Simulation summary

compound	case	method	remark	result
BH* → B* + H* on W(110)	-	rev-vdW-DF2	not checked against measurements	ΔrE for separately adsorbed species 0.01 eV
H-containing amorphous SiBCN (8 at.% H, simulated as Si₂₈B₂₄N₅₄C₈H₁₀)	reaction Si-C + HF → Si-F + H-C of one molecule with one Si-C bond, one site picked for a low-lying TS, d(Si–C) = 1.98 Å, attacked Si bound to 3 N + 1 C, leaving C to 1 B + 3 Si, ∠Si–C–X = 97°, 102°, 136°	r2SCAN on r2SCAN+rVV10 geometries	the same calculation in r2SCAN+rVV10 missed its lab check on reaction energies; the glass is a bond-switching model; other bonds change too; this glass's gap and easiest reactions may be those of defects; the molecule splits at another bond first	net reaction energy E_rxn (reference: molecule in vacuum and empty glass matrix, negative values favorable) 1.25 eV
the reaction Ir(CH3C(CH2)CH3)(CO)3* → Ir(CO)3* + CH3C(CH2)CH3* on Al/Ir-terminated IrAl(110)	-	RPBE//rev-vdW-DF2	this method puts whole depositions too far uphill	ΔrE for separately adsorbed species -0.66 eV
surface reaction Mo(NH₃)F₂(ads) → Mo(NH₂)F₂(ads) + H(ads) on the Mo/N-terminated (001) plane of β-Mo₂N	-	optB88-vdW//rev-vdW-DF2	this method puts whole depositions too far uphill	ΔrE for separately adsorbed species -0.45 eV
AlH₂(N(CH₃)₃)* → AlH₂* + N(CH₃)₃* on the Ru(0001) surface	-	RPBE//rev-vdW-DF2	this method puts whole depositions too far uphill	ΔrE for separately adsorbed species 0.98 eV
reaction Ti(cyclo[CCHCHCHCH])(Cp)* → Ti(Cp)* + cyclo[CCHCHCHCH]* on Si-terminated TiSi(210) (axes b < c < a)	-	optB88-vdW//rev-vdW-DF2	this method puts whole depositions too far uphill	ΔrE for separately adsorbed species 0.10 eV
O-transfer step from adsorbed CO₂ to the Ni(111) surface, CO₂* → CO* + O*	-	RPBE//rev-vdW-DF2	not checked against measurements	ΔrE for separately adsorbed species -0.49 eV
clean (110) surface of molybdenum	reaction iPrOH → OiPr* + H* (by O-H scission; iPrOH = isopropanol), surface cell area 1.12 nm²	optB88-vdW//r2SCAN+rVV10	not checked against measurements	reaction energy from the separated reactants to the adsorbed products -2.63 eV
vitreous CaMgSi₂O₆	reaction Ca-O + H2O → Ca-OH + H-O of one molecule with one Ca-O bond, at one 2.36 Å bond picked as typical, with the attacked Ca bonded to 6 O, and the leaving O to 1 Si, 1 Mg and 1 Ca at angles of 104° and 129° to the bond	r2SCAN+rVV10	this method missed its lab check on reaction energies; a learned potential made the glass; other bonds change too; the search is unsure in glasses with a metal; the attacked bond doesn't fully break	net reaction energy E_rxn (reference: molecule in vacuum and empty glass matrix, negative values favorable) 0.63 eV
bare Cu(111)	reaction Hf(NMe2)4 → Hf(NMe2)3* + NMe2* (Hf(NMe2)4 = tetrakis(dimethylamido)hafnium) at a full inhibitor layer of ethanol (bound by EtOH → C2H5O* + ½ H2; 4.7 per nm²), less one molecule per cell,, 1.48 nm² cell	optB88-vdW//r2SCAN+rVV10	not checked against measurements; a product has no bond to the surface, and might desorb; includes a rearrangement of the surface; the inhibitors move aside, over an unknown barrier	reaction energy from the separated reactants to the adsorbed products -1.27 eV
CH₂CC(a) → CH₂C(a) + C(a), Al₃Ti(110), Al termination	-	optB88-vdW//rev-vdW-DF2	not checked against measurements	ΔrE for separately adsorbed species 0.41 eV
the reaction SiHCl* → SiH* + Cl* on Co/Si-terminated CoSi(100)	-	rev-vdW-DF2	not checked against measurements	ΔrE for separately adsorbed species 0.15 eV
hydrogen transfer from adsorbed SiH₂OCH(CH₂N(CH₃)₂)(CH₃) to the Ni-terminated δ-Ni₂Si(100) surface (b < a < c cell) leaving adsorbed SiHOCH(CH₂N(CH₃)₂)(CH₃)	-	optB88-vdW//rev-vdW-DF2	not checked against measurements	ΔrE for separately adsorbed species 0.32 eV
Si(111) with every top Si atom bearing a single H	etch step Cl(g) → Cl (on the site's own Si), with none of the surface's bonds parted (the first reaction of Cl• near the Si-Si back bond of (*Si)3SiCl), 1.15 nm² supercell	RPBE//r2SCAN+rVV10	not checked against measurements; its electronic state is in doubt; without the halogen atom's spin-orbit coupling	reaction energy referenced to the separated reactants -0.85 eV
methylated amorphous SiO2 (a model of SiOCH), with 2.8 Si-CH3 and 1.4 OH per nm², carrying the product of O-H* + Ru(cymene)(chd) → O-Ru(cymene)(chd·H)*	reaction Ru(cymene)(chd·H)* + H2 → RuH(cymene)(chd·H)* + H* (with that H on an atom that held the fragment), surface cell area 1.45 nm²	optB88-vdW//r2SCAN+rVV10	not checked against measurements; a product has no bond to the surface, and might desorb; one patch of a glass that a learned potential made; other bonds change too; the slab may have a lower form	reaction energy from the separated reactants to the adsorbed products -0.50 eV
hydroxylated (-111) surface of monoclinic ZrO₂, with 4.5 bridging OH groups per nm²	reaction O-H* + HfCl4 → O-HfCl3* + HCl at a full inhibitor layer of butanal (bound by butanal + H* → C4H9O*; 3.0 per nm²), less one molecule per cell,, surface cell area 1.33 nm²	optB88-vdW//r2SCAN+rVV10	not checked against measurements	reaction energy from the separated reactants to the separated products -1.39 eV